With PET-OMAD-S (machine-learned potential), we obtain for D024 TiPt3 (space group P63/mmc) (biaxially strained by +2% in the (0001) plane, cell otherwise fixed) an energy relative to the unstrained cell of 19.42 meV/atom and a mean in-plane stress, positive in tension of 9.902 GPa.
Calculations on AlGa3Te3Se (space group Cm) (biaxially strained by -1% in the (001) plane) with r2SCAN+D3(BJ) yield an energy relative to the unstrained cell of 2.048 meV/atom and a mean in-plane stress, positive in tension of -1.082 GPa.
Calculations on zeta′-Au5Sn (biaxially strained by -1.5% in the (11-20) plane) with PBEsol (remark: doubtful) yield an energy relative to the unstrained cell of 3.144 meV/atom.
Calculations on NiPt (space group P2/m) (+1% [001] uniaxial strain) with MACE-MPA-0 (machine-learned potential) yield an energy relative to the unstrained cell of 0.859 meV/atom and a uniaxial stress, positive in tension of 2.028 GPa.
Calculations on LaAlF6 (space group Fm-3m) (+1% [110] uniaxial strain) with AM05 yield an energy relative to the unstrained cell of 0.250 meV/atom and a uniaxial stress, positive in tension of 0.443 GPa.
Calculations on TaMnCoAl (space group F-43m) (biaxially strained by +0.8% in the (110) plane) with GAM yield an energy relative to the unstrained cell of 1.928 meV/atom and a mean in-plane stress, positive in tension of 3.420 GPa.
Calculations on BaRuPF (space group P4/nmm) (-1% [100] uniaxial strain) with PET-MAD-S 1.6 (machine-learned potential) yield an energy relative to the unstrained cell of 0.799 meV/atom and a uniaxial stress, positive in tension of -1.268 GPa.
Calculations on rhombohedral perovskite lanthanum chromium oxide (biaxially strained by -3% in the (10-10) plane) with CHGNet 0.3.0 (machine-learned potential) yield an energy relative to the unstrained cell of 13.74 meV/atom and a mean in-plane stress, positive in tension of -6.359 GPa.
Calculations on Cd4OS3 (space group Pmn21) (+1.5% uniaxial strain along [100]) with SevenNet-l3i5 (machine-learned potential) yield an energy relative to the unstrained cell of 0.748 meV/atom and a uniaxial stress, positive in tension of 0.680 GPa.
With SevenNet-l3i5 (machine-learned potential), we obtain for Ni3AuCu2Sn2 (space group Amm2) (+2% [001] uniaxial strain) an energy relative to the unstrained cell of 1.296 meV/atom and a uniaxial stress, positive in tension of 1.426 GPa.
Calculations on K2AuCuSe2 (space group C2/m) (biaxially strained by +0.75% in the (010) plane) with PBEsol yield an energy relative to the unstrained cell of 0.518 meV/atom and a mean in-plane stress, positive in tension of 0.412 GPa.
Calculations on rocksalt rubidium fluoride (space group Fm-3m) (+2% [110] uniaxial strain) with PBEsol yield an energy relative to the unstrained cell of 0.869 meV/atom and a uniaxial stress, positive in tension of 0.625 GPa.
Calculations on CaRhO6Br (space group P312) (biaxially strained by -1.2% in the (0001) plane) with CHGNet 0.3.0 (machine-learned potential) yield an energy relative to the unstrained cell of 1.965 meV/atom and a mean in-plane stress, positive in tension of -1.945 GPa.
Calculations on HfZr7 (space group Immm) (+2.4% biaxial strain in the (100) plane, other dimensions held) with PET-OMAD-S (machine-learned potential) yield an energy relative to the unstrained cell of 16.54 meV/atom and a mean in-plane stress, positive in tension of 4.806 GPa.
With r2SCAN, we obtain for GaAl6Sb4As3 (space group R3m) (biaxially strained by +1.5% in the (0001) plane) an energy relative to the unstrained cell of 4.955 meV/atom and a mean in-plane stress, positive in tension of 1.968 GPa.
Calculations on Nb3W3Mo2 (space group Cmm2) (+2% [100] uniaxial strain) with SevenNet-l3i5 (machine-learned potential) yield an energy relative to the unstrained cell of 3.507 meV/atom and a uniaxial stress, positive in tension of 3.321 GPa.
With MACE-MPA-0 (machine-learned potential), we obtain for Ta4Mo3 (space group C2/m) (+0.5% biaxial strain in the (001) plane) an energy relative to the unstrained cell of 1.027 meV/atom and a mean in-plane stress, positive in tension of 1.920 GPa.
With EAM (force field), we obtain for TiAuAl (space group P63/mmc) (biaxially strained by +1.5% in the (10-10) plane) an energy relative to the unstrained cell of 3.366 meV/atom and a mean in-plane stress, positive in tension of 1.967 GPa.
Calculations on CuGaTeS (space group Cc) (+2% biaxial strain in the (001) plane) with r2SCAN yield an energy relative to the unstrained cell of 4.486 meV/atom and a mean in-plane stress, positive in tension of 1.597 GPa.
With r2SCAN, we obtain for Ag2In2GaSn3 (space group C222) (biaxially strained by -1% in the (100) plane) (remark: doubtful: the k-mesh, or the interpolation on it, may be too coarse) an energy relative to the unstrained cell of 0.632 meV/atom and a mean in-plane stress, positive in tension of -0.307 GPa.
Calculations on TlSnSbBr6 (space group P312) (biaxially strained by -3.6% in the (0001) plane) with PET-OMAD-S (machine-learned potential) yield an energy relative to the unstrained cell of 6.158 meV/atom and a mean in-plane stress, positive in tension of -0.705 GPa.
Calculations on Mn4NiC2As (space group P-6m2) (biaxially strained by -0.8% in the (11-20) plane) with MACE-MPA-0 (machine-learned potential) yield an energy relative to the unstrained cell of 0.729 meV/atom and a mean in-plane stress, positive in tension of -1.407 GPa.
With PET-OMat-S+D3(BJ) (machine-learned potential), we obtain for ordered Bi2S1.5Te1.5 (space group Cm) (biaxially strained by +3% in the (0001) plane) an energy relative to the unstrained cell of 10.81 meV/atom and a mean in-plane stress, positive in tension of 1.916 GPa.
Calculations on SnIBr2 (space group C2/m) (biaxially strained by -3% in the (001) plane) with MACE-MPA-0+D3(BJ) (machine-learned potential) yield an energy relative to the unstrained cell of 5.497 meV/atom and a mean in-plane stress, positive in tension of -0.756 GPa.
Calculations on TaTiCo6 (space group Pmm2) (biaxially strained by +2% in the (001) plane) with PET-OMat-S (machine-learned potential) yield an energy relative to the unstrained cell of 9.016 meV/atom and a mean in-plane stress, positive in tension of 5.872 GPa.
With EAM (force field), we obtain for PdPt5 (space group C2/m) (-2.25% [010] uniaxial strain) an energy relative to the unstrained cell of 5.096 meV/atom and a uniaxial stress, positive in tension of -4.962 GPa.
Calculations on Ag3AsO4 (silver orthoarsenate) (space group R3c) (+1% [11-20] uniaxial strain) with MACE-MPA-0 (machine-learned potential) yield an energy relative to the unstrained cell of 0.139 meV/atom and a uniaxial stress, positive in tension of 0.288 GPa.
With r2SCAN+D4, we obtain for C22H14N2O2S (space group C2/c) (biaxially strained by +1.6% in the (100) plane) an energy relative to the unstrained cell of 0.251 meV/atom and a mean in-plane stress, positive in tension of 0.234 GPa.
With PBEsol, we obtain for Fe2Sb3 (space group R-3c) (biaxially strained by +1.5% in the (0001) plane, cell otherwise fixed) an energy relative to the unstrained cell of 6.431 meV/atom and a mean in-plane stress, positive in tension of 3.646 GPa.
With GFN1-xTB (tight binding), we obtain for Ag7Cu (space group P4/mmm) (biaxially strained by +1% in the (110) plane) an energy relative to the unstrained cell of 1.111 meV/atom and a mean in-plane stress, positive in tension of 0.787 GPa.
Calculations on Ge6SnTe8 (space group R-3) (sheared by +1.5% between the [11-20] and [0001] axes) with r2SCAN+rVV10 yield an energy relative to the unstrained cell of 0.176 meV/atom and a shear stress of 0.126 GPa.
Calculations on MoSe2 (molybdenum diselenide) (space group C2/m) (biaxially strained by +2.25% in the (100) plane) with vdW-DF2 yield an energy relative to the unstrained cell of 10.08 meV/atom and a mean in-plane stress, positive in tension of 2.755 GPa.